DFT results

Q: What does r²SCAN with HSE06 band edges give for V3Sn on AlN(10-10) (remark: this method failed its lab check)?
A: The Schottky barrier to the conduction band is 2.13 eV and the Schottky barrier to the valence band is 3.48 eV.

Q: What does r2SCAN give for Ga in place of Si at the interface of SiO2 on Si(001), model with a dimer (1.69×10¹⁴ per cm²) (remark: a nearly equal site gives another shift; energies inside the insulator are largely the cost of charging the slab; an idealized interface; this method failed its lab check)?
A: The ΔE (main interface site → interstitial site in bulk SiO2) is 1.85 eV.